DFT results

Crystal; Case; Method; Remark; Bader effective charge of tungsten in the ground state [e]; Final-state partial charge on W from Bader analysis, including the charge of the core hole [e]; Initial-state W 4f7/2 CLS range over like atoms (max − min) [eV]
bare W(110); "surface W atom (bonded to 10 W, and to F of the adsorbate; level with the adsorbate-free surface's top heavy atom; one of 5 alike) beside reacted SF4 (split into S (on W) and 4 × F (on W)), coverage 0.88 per nm²"; r2SCAN on r2SCAN+rVV10 geometries; other products may be lower; 0.28; -0.27; 0.19